Computed values

La$_{2}$FePdO$_{6}$ in R$\bar{3}$
functional: DFT (r2SCAN)
remark: not the ground state
computed energy band gap: 0.00 eV

Li2CaPbCl6 in R3, neutral Ca-on-Li antisite (site 2 of 2), 30-atom cell
functional: DFT-LDA
total spin moment m$_{s}$ of the cell: 1 Bohr magnetons
largest atomic spin magnetic moment: 0.489 Bohr magnetons

SbS in P$\bar{3}$m1, point defect Sb$_\text{S}$ (q = 0) (site 3 of 3), calculated in a cell of 36 atoms
functional: PBEsol+D3(BJ)
remark: doubtful
total spin moment m$_{s}$ of the cell: 0.064 Bohr magnetons
largest atomic spin magnetic moment: 0.003 Bohr magnetons

FrK$_{2}$H$_{3}$ in P$\bar{3}$m1
functional: mTASK
remark: doubtful
electron effective mass: 0.55 mₑ

La$_{3}$YIn$_{4}$ in P4/mmm, point defect In$_\text{La}$ (q = 0) (8-fold site), relative to the pure elements, supercell of 32 atoms
functional: DFT (PBEsol)
formation energy: 0.76 eV

MoNiB$_{2}$ in P2$_{1}$/m, (010) surface, 4.5-Å-thick slab
functional: DFT (r2SCAN)
γ$_{surf}$: 3.24 J/m²

ordered Cd$_{0.8}$Zn$_{0.2}$S$_{0.2}$Se$_{0.8}$ in R3m
functional: Stillinger-Weber (force field)
min. optical phonon freq. at Γ (imag. as negative): 40.40 cm-1

Sr$_{3}$Mg$_{4}$Au$_{4}$ in Immm, point defect Pt$_\text{Au}$ (9-fold site), 1/12 substitution
functional: r2SCAN+SOC
density of electronic states g(E) within roughly 0.4 eV on either side of the Fermi level: 0.446 states/eV per atom

TiNiSi$_{2}$ in P4/nmm, (100) surface, 10.7-Å-thick slab
functional: vdW-DF3-opt1
density of electronic states g(E) within roughly 0.2 eV on either side of the Fermi level: 0.724 states/eV per atom

InGa2Al2P5 in I-4m2, (100) surface, 3.9 Å film
functional: PET-OMAD-S (machine-learned potential)
γ$_{surf}$: 0.73 J/m²

PuO2 in Fm-3m
functional: PBEsol+U
largest atomic spin magnetic moment: 4.350 Bohr magnetons

GdNi$_{4}$As$_{2}$ in P4$_{2}$/mnm
functional: PBEsol+DMFT
maximum dynamically screened moment of a d shell in the paramagnetic state: 0.098 Bohr magnetons
largest instantaneous d-shell magnetic moment: 1.002 Bohr magnetons
quasiparticle mass enhancement factor m*/m$_{b}$: 1.435

V3Cr5 in P4/mmm, (110) surface, 6.1 Å film
functional: HISS
density of electronic states g(E) within roughly 0.2 eV on either side of the Fermi level: 0.681 states/eV per atom

BiSnO$_{2}$Br in Fmm2
functional: DFT (r2SCAN)
electron effective mass: 0.32 mₑ

Ni7GaP2 in I4/mmm, neutral Ni vacancy (10-fold site), 50-atom cell
functional: hybrid DFT (HSE06)
density of electronic states g(E) within roughly 0.4 eV on either side of the Fermi level: 0.300 states/eV per atom

BaSi2 in P6/mmm, (10-11) surface, 17.3 Å film
functional: r2SCAN+SOC
remark: doubtful: the reference from which the result counts may be unsound
γ$_{surf}$: 0.33 J/m²

YRhZn2Cd2 in Imm2
functional: DFT (PBEsol)
remark: doubtful: the cell is unstable against strain in DFT
Hill shear modulus: 41.87 GPa
Hill-averaged Young's modulus: 111.2 GPa
ν$_{VRH}$: 0.328
polycrystalline longitudinal sound velocity: 4.329 km s⁻¹
polycrystalline transverse sound velocity: 2.192 km s⁻¹
Debye temperature from elastic constants: 282.4 K

CuZnGaS$_{3}$ in Cm
functional: hybrid DFT (HSE06)
cell volume per atom: 19.3 A^3/atom

AgGaTe$_{2}$ in R3m, (11$\bar{2}$0) surface, 4.4-Å-thick slab
functional: HISS+SOC
remark: doubtful: it includes the strain energy of another functional's geometry
γ$_{surf}$: 0.10 J/m²

Rb$_{2}$MgZn$_{2}$Se$_{4}$ in C2/m, (010) surface, 4.0-Å-thick slab
functional: HISS
computed smallest direct gap: 3.285 eV

Ca$_{3}$Pd$_{2}$Sn$_{3}$ in P$\bar{1}$, point defect V$_\text{Sn}$ (q = 0) (3-fold site), calculated in a cell of 32 atoms
functional: HISS
density of electronic states g(E) within roughly 0.4 eV on either side of the Fermi level: 0.317 states/eV per atom

ordered NbSnTe$_{2.5}$S$_{0.5}$Se in Cm
functional: HSE06+D3(BJ)
density of electronic states g(E) within roughly 0.4 eV on either side of the Fermi level: 0.285 states/eV per atom

Mg4Rh8Al3Si in Pm-3m
functional: hybrid DFT (HSE06)
cell volume per atom: 13.5 A^3/atom

Ag$_{5}$Cu$_{3}$ in I4mm
functional: DFT (r2SCAN)
unit-cell edge length a: 3.983 Å
cell length c: 15.27 Å
ρ$_{calc}$: 10.01 g/cm3
average nearest-neighbor distance: 2.668 Å
shortest nearest-neighbor distance: 2.570 Å

Rb$_{2}$Cu$_{2}$TiS$_{4}$ in P4$_{2}$/mcm, point defect Sb$_\text{Ti}$, 1/4 substitution
functional: DFT-LDA
remark: doubtful: it includes the strain energy of another functional's geometry
ΔE$_{sub}$: 5.83 eV

Sc$_{5}$Co$_{4}$Cu in P4/mmm
functional: DFT (PBEsol)
cell volume per atom: 14.9 A^3/atom

Ni$_{3}$Si$_{4}$ in C2/m, (001) surface, 9.0-Å-thick slab
functional: r2SCAN+rVV10
work function Φ: 4.47 eV

PdCuIn4 in I422, Au substituting for Pd, 25% Au
functional: PBEsol+SOC
density of electronic states g(E) within roughly 0.4 eV on either side of the Fermi level: 0.385 states/eV per atom

ordered ZnS$_{0.5}$Se$_{0.5}$ in Cm, point defect Se$_\text{i}$ (q = 0), relative to the pure elements, supercell of 24 atoms
functional: MACE-MPA-0 (machine-learned potential)
formation energy: 2.36 eV

CrMn$_{2}$Ni$_{5}$ in I4/mmm
functional: DFT (PBEsol)
remark: doubtful
stiffness matrix element C13: 153.0 GPa
stiffness matrix element C33: 300.7 GPa
stiffness matrix element C44: 153.2 GPa
highest phonon frequency at q = 0 for the cell used in the calculation: 313.8 cm-1
largest atomic spin magnetic moment: 2.825 Bohr magnetons
ν$_{VRH}$: 0.271

MgTi$_{3}$O$_{6}$ in R$\bar{3}$, (11$\bar{2}$0) surface, 7.7-Å-thick slab
functional: HISS
computed smallest direct gap: 1.307 eV

Sn$_{2}$O$_{3}$, point defect Sb$_\text{Sn}$ (6-fold site) in a sheet, 1/12 substitution
functional: hybrid DFT (HSE06)
remark: doubtful
electron affinity χ: 3.63 eV